## adsorbed RhCl2 on Rh(100)
rev-vdW-DF2 results
shortest Rh(adsorbate)–Rh(surface) bond length: 2.47 Å
shortest interfacial Cl–Rh bond, adsorbate Cl to surface Rh: 2.46 Å
maximum Rh–Cl bond distance in the adsorbate: 2.32 Å